CdSiP2 in #122 was studied in evGW0@PBEsol, where its calculated minimum vertical band gap equals 1.894 eV. When it is measured, the smallest direct gap is 2.75 eV (chalcopyrite, 300 K, electroreflectance). alpha-CF4 in C2/c (at 8 GPa) was studied in LDA, where its calculated minimum vertical band gap equals 10.57 eV. Within HSE, Zn7HgSe7Te in #156 (-2% uniaxial strain along [0001]) is found to have a calculated minimum vertical band gap of 1.267 eV, an E(ε) − E(0) of 3.115 meV per atom and a σ (uniaxial, tension positive) of -1.891 GPa. COTe in R3m was studied in PBEsol+D3(BJ), where its calculated minimum vertical band gap equals 2.716 eV. ScF3 in Pm-3m (-3% uniaxial strain along [110], other dimensions held) was studied in GW (G₀W₀@LDA), where its calculated minimum vertical band gap equals 11.83 eV. Within DD-r2SCANH, Na3Ba3As2Bi in #189 (at 4.5 GPa) is found to have a calculated minimum vertical band gap of 1.488 eV. MgZn4Se4Te in Imm2 (-2.4% biaxial strain in the (001) plane) was studied in HSE, where its calculated minimum vertical band gap equals 2.179 eV. Mg3SnSe2Te2 in R3m (+2.4% biaxial strain in the (11-20) plane) was studied in r2SCAN+rVV10, where its calculated minimum vertical band gap equals 1.649 eV. Within HSE, LuSF in #166 (+1.12% shear strain between [0001] and [11-20]) is found to have a calculated minimum vertical band gap of 4.307 eV and a hole effective mass (harmonic mean over directions) of 0.536 m₀. C8H6N2O2S4 in #2 (at 4 GPa) was studied in r2SCANh, where its calculated minimum vertical band gap equals 1.434 eV. Be2Zn3SSe4 in #160 was studied in HLE17, where its calculated minimum vertical band gap equals 2.942 eV. C4H12F4O2S2Pb2 in P-1 (at 4.5 GPa) was studied in r2SCAN+rVV10, where its calculated minimum vertical band gap equals 4.229 eV. Within HSE06+D3, C7H6ClNO2 in P-1 (at 1.5 GPa) is found to have a calculated minimum vertical band gap of 4.585 eV. Ca2CdZnO2S2 in #156 was studied in HSE, where its calculated minimum vertical band gap equals 3.147 eV. Sc3GaAl4N8 in #8 (+1% biaxial strain in the (010) plane) was studied in GW (G₀W₀@r2SCAN), where its calculated minimum vertical band gap equals 4.503 eV. TlSnSbBr6 in #149 (-3.6% biaxial strain in the (0001) plane) was studied in TASK, where its calculated minimum vertical band gap equals 3.182 eV. SrGa2P2 in #194 was studied in SCAN0, where its calculated minimum vertical band gap equals 1.949 eV and its optical transition energy (median) equals 5.213 eV. AuCuO in #11 (-0.5% biaxial strain in the (100) plane) was studied in r²SCAN, where its calculated minimum vertical band gap equals 0.346 eV. Within HSE, Hg3Zn5S5Se3 in #156 is found to have a calculated minimum vertical band gap of 0.714 eV. Mg2Pb5S5Se2 in #8 was studied in DD-r2SCANH, where its calculated minimum vertical band gap equals 1.423 eV. Within r2SCAN0, Sc2Hf2O7 in Fd-3m is found to have a calculated minimum vertical band gap of 4.979 eV. Within r2SCANh, ZnGa3AsTe4 in #1 (on the lattice of ZnIn3AsTe4) is found to have a calculated minimum vertical band gap of 1.258 eV. ZnS in P3m1 (-2% biaxial strain in the (10-10) plane) was studied in HSE, where its calculated minimum vertical band gap equals 3.453 eV. Experiment gives unstrained ZnS (zincblende, F-43m) a band gap of 3.66 eV (300 K). Ga2SSe2 in #12 (on the lattice of Sc2SSe2) was studied in TASK, where its calculated minimum vertical band gap equals 1.355 eV.